DFT results

Within DFT-r2SCAN, AlCrO2 (#166) is found to have an energy of formation of -2.43 eV per atom.
Within r2SCAN+rVV10, Mo8Te3 (#12) (NM calculation) is found to have a density of 8.49 g/cm³, a cohesive energy of 4.99 eV/atom and a states at Fermi level of 0.436 per eV per atom.
Measurements on PtGe2 (Pnnm) find a band gap of 0 eV (metallic, no gap). Within DFT-r2SCAN, PtGe2 (Fm-3m) (no spin) is found to have a calculated band gap of 0.00 eV.
Within DFT-r2SCAN, BaYCuO3 (#62) is found to have a density of 5.29 g/cm³, an energy above competing phases of 71 meV/atom and a cohesive energy of 5.74 eV/atom.